With HSE06, we obtain for NiSrBaO4 [I4mm] a calculated band gap in one spin channel of 2.82 eV.
With r2SCAN, we obtain for LaCu3Zn [I4mm] a density of electronic states at ε_F of 0.49 per eV per atom.
With HSE06, we obtain for C20H22N2O10S2Zn [C2/m] a calculated lowest direct bandgap of 3.72 eV and a calculated band gap in the presence of spin-orbit coupling of 3.62 eV.
Calculations on Hf4AlN3 [P63/mmc] with HSE06 yield a calculated band-gap energy of 0.00 eV.
With r2SCAN, we obtain for Ni2RhGe [P21] a volume per atom of 12.1 Å³/atom.
Calculations on RhCoAcO6 [P312] with HSE06 yield a calculated band-gap energy of 0.75 eV.
Calculations on PrMgSi2 [I41/amd] with r2SCAN yield a reflectance (λ = 450 nm) of 51 %, a reflectance (λ = 550 nm) of 52 %, a reflectance (λ = 633 nm) of 52 % and a reflectance (λ = 650 nm) of 52 %.
With r2SCAN, we obtain for HfNi15Zn4 [P4/mmm] a mean Bader charge on hafnium atoms of 1.58 e, a mean Bader charge on nickel atoms of -0.19 e and a mean Bader charge on zinc atoms of 0.31 e.
With HSE06, we obtain for ZnPd3Ba2Sb4 [P-4m2] a calculated band gap in the presence of spin-orbit coupling of 0.00 eV.
With r²SCAN+U shifted to the HSE06 gap, we obtain for NASICON-type Li3Fe2P3O12 a long-wavelength limit of the optical refractive index n_∞ of 1.72, an ion-clamped dielectric constant of 2.97, a n(589 nm) of 1.76, a long-wavelength Δn of 0.003, a birefringence at 589 nm of 0.003 and an Abbe number (ν_d) of 22.
With r²SCAN+rVV10, we obtain for CH3Br [Cmc21] a mean C Bader volume of 10.6 Å³, a mean H Bader volume of 6.1 Å³ and a mean Br Bader volume of 34.4 Å³.
Calculations on Sn2Zr3HfN2 [P3m1] with r2SCAN (remark: metallic, and in good metals electrons carry most of the heat) yield an electronic part of the thermal conductivity at 300 K derived from the electrical resistivity via the W–F law of 36 W m⁻¹ K⁻¹, a K/G of 1.89, a longitudinal elastic wave velocity (v_l) of 5.44 km s⁻¹, a sound velocity v_T (shear mode) of 3.03 km s⁻¹, a v_m of 3.37 km s⁻¹, a Θ_D of 390 K and a minimal lattice thermal conductivity (k_min) of 0.96 W m⁻¹ K⁻¹.